Calculated properties

| Compound | Symmetry | Case | Functional | Result | experiment |
|---|---|---|---|---|---|
| ScSeCl | F-43m | - | evGW@r2SCAN | calculated smallest valence-to-conduction band gap at the same k-point 3.333 eV; median photon energy of the optical transitions 6.037 eV | - |
| trigonal HfZr2S2Se4 | P3m1 | at 3 GPa | r2SCAN+D3(BJ) | calculated smallest valence-to-conduction band gap at the same k-point 1.190 eV | - |
| rhombohedral BaLa2SnO6 | R3 | +3% uniaxial strain along [0001], other dimensions held | RS-DDH | calculated smallest valence-to-conduction band gap at the same k-point 5.596 eV | - |
| monoclinic ordered Sc0.75Ga0.25N | C2/m | - | HSE06 | calculated smallest valence-to-conduction band gap at the same k-point 2.378 eV | - |
| MgGa2GeO6 | R3 | on the lattice of MgGa2SnO6 | AM05 | calculated smallest valence-to-conduction band gap at the same k-point 2.644 eV | - |
| Rb2HgGeSe4 | I-42m | - | HSE06 | calculated smallest valence-to-conduction band gap at the same k-point 2.653 eV | - |
| orthorhombic TaBiV2O10 | Amm2 | on the lattice of TaNbV2O10 | PBEsol+U | calculated smallest valence-to-conduction band gap at the same k-point 1.211 eV | - |
| orthorhombic In3AlP3As | Amm2 | +2.4% biaxial strain in the (010) plane | DD-RSH-CAM | calculated smallest valence-to-conduction band gap at the same k-point 1.278 eV | - |
| BeCd3S2Se2 | R3m | +1% biaxial strain in the (10-10) plane, other dimensions held | LDA | calculated smallest valence-to-conduction band gap at the same k-point 0.564 eV | - |
| tetragonal KN3 | I4/mcm | - | HISS+SOC | calculated smallest valence-to-conduction band gap at the same k-point 6.074 eV | - |
| triclinic HgAl2SeTe3 | P1 | - | B1WC | calculated smallest valence-to-conduction band gap at the same k-point 1.970 eV | - |
| hexagonal TiSiC2 | P63mc | -4.5% biaxial strain in the (10-10) plane | HSE06 | calculated smallest valence-to-conduction band gap at the same k-point 1.655 eV | - |
| LiAgGa2S4 | I-42m | +2.4% biaxial strain in the (001) plane, other dimensions held | GW (G₀W₀@r2SCAN) | calculated smallest valence-to-conduction band gap at the same k-point 2.698 eV | - |
| trigonal Mg2BeHg3Te6 | P3m1 | - | MN15 | calculated smallest valence-to-conduction band gap at the same k-point 1.715 eV | - |
| beta-beryllium oxide | - | +2.4% biaxial strain in the (001) plane, other dimensions held | r2SCAN+rVV10 | calculated smallest valence-to-conduction band gap at the same k-point 7.597 eV | unstrained BeO (P63mc): band gap 10.5 eV |
| monoclinic Na2LiSe3 | Cm | - | HSE06 | calculated smallest valence-to-conduction band gap at the same k-point 2.068 eV | - |